DFT results

e + Zn(OAc)<sub>2</sub> → OAc + Zn(OAc)+ + 2e (dissociative ionization, gas phase); r²SCAN-D4//ωB97X-D3(BJ) (remark: not checked against measurements); 0 K thermochemical threshold energy: 12.18 eV
e + SnH<sub>3</sub>(NCO) → NCO + SnH<sub>3</sub>+ + 2e (dissociative ionization, gas phase); ωB97M-V//ωB97X-D3(BJ) (remark: not checked against measurements); 0 K thermochemical threshold energy: 11.43 eV
electron attachment to an isolated NiF(OH) molecule with dissociation into neutral NiF and the OH⁻ anion; ωB97M-V//ωB97X-D3(BJ) (remark: not checked against measurements); 0 K thermochemical threshold energy: 2.34 eV
process MgBr(NH<sub>2</sub>)(g) + e⁻ → Mg(NH<sub>2</sub>)(g) + Br⁺(g) + 2e⁻; CCSD(T)//ωB97X-D3(BJ) (remark: not checked against measurements); 0 K thermochemical threshold energy: 15.91 eV
gas-phase dissociative ionization e⁻ + MoOCl(OEt) → MoOCl⁺ + OEt + 2 e⁻; CCSD(T)//ωB97X-D3(BJ) (remark: not checked against measurements; some of this molecule's thresholds have a large triples correction; a structure keeps a stray imaginary mode); 0 K thermochemical threshold energy: 12.52 eV
gas-phase DEA pathway of TaCl(OH) with TaCl⁻ as the ionic fragment and OH as the neutral fragment; PBE0-D3(BJ)//ωB97X-D3(BJ) (remark: not checked against measurements; includes a large, rough spin-orbit shift; a ground state's spin is unsure); 0 K thermochemical threshold energy: 4.48 eV
the gas-phase dissociative ionization e⁻ + GeH3Br → GeH2Br⁺ + H + 2 e⁻; PBE0-D3(BJ)//ωB97X-D3(BJ) (remark: not checked against measurements); 0 K thermochemical threshold energy: 11.24 eV
dissociative electron ionisation of an isolated PFCl molecule into PCl⁺, atomic fluorine and 2 outgoing electrons; B2GP-PLYP-D3(BJ)//ωB97X-D3(BJ) (remark: not checked against measurements); 0 K thermochemical threshold energy: 13.93 eV
loss of Cl⁻ from ReCl<sub>4</sub> on gas-phase electron attachment to leave neutral ReCl<sub>3</sub>; ωB97M-V//ωB97X-D3(BJ) (remark: not checked against measurements); 0 K thermochemical threshold energy: -0.39 eV
gas-phase dissociative ionisation to a cation made up of loosely bound fragments (SnH<sub>2</sub>(SiH<sub>3</sub>) + e⁻ → SnH<sub>2</sub>⁺ + SiH<sub>3</sub> + 2e⁻); ωB97M-V//ωB97X-D3(BJ) (remark: not checked against measurements); 0 K thermochemical threshold energy: 9.47 eV
gas-phase dissociative electron attachment e⁻ + AlH2Ph → AlH2⁻ + Ph; PBE0-D3(BJ)//ωB97X-D3(BJ) (remark: not checked against measurements); 0 K thermochemical threshold energy: 2.80 eV
the gas-phase ion-pair formation e⁻ + ZrOI → ZrI⁺ + O⁻ + e⁻; CCSD(T)//ωB97X-D3(BJ) (remark: not checked against measurements; some of this molecule's thresholds have a large triples correction); 0 K thermochemical threshold energy: 13.05 eV
electron-induced dipolar dissociation of gaseous AlHI into I⁻ and AlH⁺; B2GP-PLYP-D3(BJ)//ωB97X-D3(BJ) (remark: not checked against measurements); 0 K thermochemical threshold energy: 7.45 eV
the gas-phase dissociative ionization e⁻ + ZrH2Cl2 → ZrH2Cl + Cl⁺ + 2 e⁻; PBE0-D3(BJ)//ωB97X-D3(BJ) (remark: not checked against measurements; a structure keeps a stray imaginary mode); 0 K thermochemical threshold energy: 18.14 eV
gas-phase dissociative ionization e⁻ + AlCl(SMe) → Al(SMe) + Cl⁺ + 2 e⁻; B2GP-PLYP-D3(BJ)//ωB97X-D3(BJ) (remark: not checked against measurements); 0 K thermochemical threshold energy: 16.22 eV
electron-induced dipolar dissociation of gaseous MgCl(NH<sub>2</sub>) into Cl⁻ and Mg(NH<sub>2</sub>)⁺; ωB97M-V//ωB97X-D3(BJ) (remark: not checked against measurements); 0 K thermochemical threshold energy: 8.34 eV